Computed values

Al2AsP in Pmm2 by r2SCAN+D3(BJ) (remark: doubtful: it includes the strain energy of another functional's geometry) → energy relative to the P-4m2 order with 22% unlike pairs 0.385 meV/atom
AgAu3In in P3m1, (0001) in-plane biaxial strain of -2% by DFT (LDA) → density of states within about 0.2 eV of the Fermi level 0.331 states/eV per atom, mean in-plane stress, positive in tension -2.974 GPa
AlInN3Sc in P3m1 by DFT-PBEsol → volume 10.7 Å³ per atom
NiSi8Ti7 in Pm, (001) in-plane biaxial strain of +1.2% by SevenNet-l3i5 (machine-learned potential) → energy relative to the unstrained cell 3.199 meV/atom, mean in-plane stress, positive in tension 2.869 GPa
Mn4O8Sr in R-3m by DFT-PBEsol → density 4.466 g/cm³, mean distance to the nearest neighbour 1.960 Å, lattice constant a 5.620 Å, lattice constant c 17.75 Å, mean distance from the Sr site to its 6 nearest neighbours 2.516 Å
zinc blende ZnS by DFT-PBEsol → calculated band gap 2.09 eV; vs experiment: band gap 3.66 eV (β)
Mg2GaAl3O8 in Cm, +1.5% uniaxial strain along [010] by mBJ → calculated band gap 5.49 eV
CuO, sheet by DFT-PBE (remark: doubtful: a missing or small moment may come from starting with too little spin, or none) → density of states within about 0.2 eV of the Fermi level 0.450 states/eV per atom
MoS2Se2W in R3m by PBE+D3(BJ) → formation energy -0.79 eV per atom
Mg3O8Zn5 in P3m1, (11-20) in-plane biaxial strain of +2% by DFT-PBEsol → hole mass (harmonic mean over directions) 0.729 m_e, energy relative to the unstrained cell 5.269 meV/atom, mean in-plane stress, positive in tension 3.782 GPa
CoIrSi8V2 in R3m by PET-OMat-S (machine-learned potential) → formation energy -0.28 eV per atom
V3MoO6 in R3 by DFT-PBEsol → formation energy -2.23 eV per atom
PbFCl-type yttrium oxychloride, (001) in-plane biaxial strain of +3% by DFT-PBE → electron effective mass 0.81 electron masses
LiScF4 in R-3m by SevenNet-l3i5 (machine-learned potential) → volume 11.4 Å³ per atom
CoNi3Si8 in Pm-3m, (001) in-plane biaxial strain of -1.5% by DFT-PBEsol (remark: doubtful) → density of states within about 0.4 eV of the Fermi level 0.166 states/eV per atom
Ca2EuNi6Zn9 in P6/mmm by PBE+U → magnetic moment 0.39 μB per atom